Computed values

Within r²SCAN, orthorhombic K2Li(SCN)3 (Pna2_1) is found to have an avg. Bader vol. (K) of 21.6 Å³, an avg. Bader vol. (Li) of 3.5 Å³, an avg. Bader vol. (C) of 11.5 Å³, an avg. Bader vol. (N) of 21.7 Å³ and an avg. Bader vol. (S) of 32.6 Å³.
Within r²SCAN, tetragonal CaGa2Al6 (P4/mmm) is found to have an avg. Bader vol. (Ca) of 14.2 Å³, an avg. Bader vol. (Ga) of 27.8 Å³ and an avg. Bader vol. (Al) of 15.4 Å³.